Calculated properties

Q: What does PBEsol+SOC give for tetragonal RuIr$_{2}$Cu (P4/mmm)?
A: The density of electronic states g(E) within roughly 0.2 eV on either side of the Fermi level is 0.806 states/eV per atom and the mean magnitude of the group velocity on the Fermi surface is 4.568 10⁵ m/s.

Q: What does MS2 give for rhombohedral Lu$_{2}$NO (R$\bar{3}$m)?
A: The density of electronic states g(E) within roughly 0.2 eV on either side of the Fermi level is 0.225 states/eV per atom and the mean magnitude of the group velocity on the Fermi surface is 8.448 10⁵ m/s.